Calculated properties

compound; case; theory; remark; ¹¹⁵In isotropic hyperfine coupling constant [MHz]; smallest-magnitude principal value of the ¹¹⁵In hyperfine tensor [MHz]; ¹¹⁵In hyperfine coupling tensor principal component (intermediate in magnitude) [MHz]; ¹¹⁵In hyperfine coupling tensor principal component (largest in magnitude) [MHz]
low-density amorphous structure of InGaZnO4 at 5.24 grams per cubic centimetre; "In atom (neighbours O at 2.06, 2.07, 2.16, 2.17 and 2.25 Å; nearest metal Ga at 2.91 Å; 6.5 Å from the defect) at an O vacancy (charge +1; the missing O was bonded to 2 In and 1 Ga; nearest metals In at 2.4 Å, In at 2.5 Å, Ga at 3.1 Å, Ga at 3.1 Å and In at 3.5 Å)"; HSE06 on r2SCAN geometries; "not checked against measurements; a learned potential made the glass; this method's Ga and In couplings were 30 to 70% too small in two measured radicals; the isotropic part lacks core polarization; this form is never the stable one in HSE06"; 100; 98.0; 98.0; 104
amorphous In-Ga-Zn oxide (In:Ga:Zn = 4:2:3); "In atom (neighbours O at 2.12, 2.12, 2.15, 2.17 and 2.24 Å; nearest metal In at 2.98 Å; 2.57 Å from the defect) at an O vacancy (charge +1; the missing O was bonded to 3 In and 1 Zn; nearest metals Zn at 2.0 Å, In at 2.1 Å, In at 2.6 Å, In at 3.1 Å and Zn at 3.6 Å)"; r²SCAN; "not checked against measurements; a learned potential made the glass; it may ionize in a larger cell; this method's Ga and In couplings were 30 to 70% too small in two measured radicals; the isotropic part lacks core polarization; this form is never the stable one in HSE06"; 266; 260; 261; 277